DFT results

formula	method	remark	result
one Ta atom on free-standing monolayer 1H-MoS2 with Nb in place of one Mo	RPBE on r2SCAN+rVV10 geometries	not checked against measurements; a trap on the path costs more to leave; assumes that the spin changes freely	permeation barrier across the sheet, referenced to the landing site 1.81 eV
one Hf atom on a free-standing 1H-MoSe2 monolayer with a top-bottom Se vacancy pair at the closest possible separation	RPBE on r2SCAN+rVV10 geometries	not checked against measurements; leaving the opening costs more	permeation barrier across the sheet, referenced to the landing site 2.34 eV
1H-MoTe2 monolayer, free-standing, with one top-side Te point vacancy and one Ir atom	rev-vdW-DF2 on r2SCAN+rVV10 geometries	not checked against measurements	top-to-bottom penetration barrier (Eb) from the as-landed adsorbed state 3.15 eV; out-of-plane diffusion barrier across the sheet from the bottom side, from the landing site 0.05 eV
one Mn atom on free-standing monolayer 1H-MoSe2 with one Se vacancy in the upper face	r2SCAN+rVV10	not checked against measurements; assumes that the spin changes freely	top-to-bottom penetration barrier (Eb) from the as-landed adsorbed state 3.31 eV; out-of-plane diffusion barrier across the sheet from the bottom side, from the landing site 1.31 eV
single Ir atom on suspended pristine single-layer 1H-WSe2, 2% biaxial tension applied	HSE06+rVV10 on r2SCAN+rVV10 geometries	not checked against measurements; may not be converged; a trap on the path costs more to leave	permeation barrier across the sheet, referenced to the landing site 0.42 eV
single Nb atom on free-standing graphene with a six-atom vacancy (one ring removed) whose 6 edge atoms are each terminated by one F	HSE06+rVV10 on r2SCAN+rVV10 geometries	not checked against measurements; a trap on the path costs more to leave	permeation barrier across the sheet, referenced to the landing site 0.73 eV
lone titanium adatom on suspended monolayer 1H-MoTe2 with one oxygen dopant replacing an Te atom of the upper face	rev-vdW-DF2 on r2SCAN+rVV10 geometries	not checked against measurements; a trap on the path costs more to leave; assumes that the spin changes freely	top-to-bottom penetration barrier (Eb) from the as-landed adsorbed state 2.19 eV; out-of-plane diffusion barrier across the sheet from the bottom side, from the landing site 1.79 eV
single Sn atom on freestanding pristine monolayer 1T-SnS2	RPBE on r2SCAN+rVV10 geometries	not checked against measurements; may not be converged; the highest hop lies on one face, not in the crossing	permeation barrier across the sheet, referenced to the landing site 1.47 eV
single Y atom on freestanding monolayer h-BN with a tetravacancy (one B and its three nearest neighbours missing)	rev-vdW-DF2 on r2SCAN+rVV10 geometries	not checked against measurements; leaving the opening costs more	permeation barrier across the sheet, referenced to the landing site 0.04 eV
free-standing defect-free h-BN monolayer with one Ir adatom, at 2% biaxial tensile strain	r2SCAN+rVV10	not checked against measurements; assumes that the spin changes freely	permeation barrier across the sheet, referenced to the landing site 4.39 eV
single Sn atom on freestanding monolayer h-BN with a tetravacancy (one B and its three nearest neighbours missing)	HSE06+rVV10 on r2SCAN+rVV10 geometries	not checked against measurements; a trap on the path costs more to leave; assumes that the spin changes freely	permeation barrier across the sheet, referenced to the landing site 1.19 eV
lone Sr atom on a free-standing graphene membrane with a 21.8° tilt grain boundary consisting of pentagons and heptagons	HSE06+rVV10 on r2SCAN+rVV10 geometries	not checked against measurements	permeation barrier across the sheet, referenced to the landing site 12.40 eV
Cr/h-BN free-standing monolayer with a pentagon-heptagon grain boundary, tilt angle 21.8°, homoelemental B-B bonds (one Cr atom)	r2SCAN+rVV10	not checked against measurements; assumes that the spin changes freely	top-to-bottom penetration barrier (Eb) from the as-landed adsorbed state 2.96 eV; out-of-plane diffusion barrier across the sheet from the bottom side, from the landing site 2.83 eV
single niobium adatom on a suspended hexagonal SiO2 bilayer without defects	HSE06+rVV10 on r2SCAN+rVV10 geometries	not checked against measurements	permeation barrier across the sheet, referenced to the landing site 0.71 eV; through-plane migration barrier across the sheet from the deepest site 1.31 eV
one Y atom on a free-standing 1H-MoTe2 monolayer with a top-bottom Te vacancy pair at the closest possible separation	r2SCAN+rVV10	not checked against measurements; a trap on the path costs more to leave; leaving the opening costs more	permeation barrier across the sheet, referenced to the landing site 0.89 eV
one antimony atom on an unsupported 1T-PtS2 monolayer with two sulfur vacancies, one on each side, at the closest possible distance	RPBE on r2SCAN+rVV10 geometries	not checked against measurements; the empty opening is metastable; leaving the opening costs more	permeation barrier across the sheet, referenced to the landing site 1.65 eV